DFT results

compound	space group	case	functional	remark	ΔH_f [eV/atom]
Li2InSb	P4/mmm	-	MS2	doubtful: it includes the strain energy of another functional's geometry	-0.35
Pd2Cu2InSnBi2	#156	SL with (m, n) = (1, 1)	r2SCAN	-	-0.17
ordered PbSi0.5Ge0.5C2	#156	SL with (m, n) = (2, 2)	PBE	-	0.95
Ti2TaAlC2	#194	-	PBEsol	-	-0.81
CuIr	#123	SL with (m, n) = (1, 1)	PET-OMAD-S (machine-learned potential)	-	0.26
Ta2CN	#25	-	MACE-MPA-0 (machine-learned potential)	-	-0.68
Ta3Ti3BSi2	#157	SL with (m, n) = (2, 2)	PET-OMAD-S (machine-learned potential)	-	-0.65
ordered Hg0.5Mg0.25Zn0.25Se0.5Te0.5	#25	SL with (m, n) = (1, 1)	PET-OMAD-S (machine-learned potential)	-	-0.44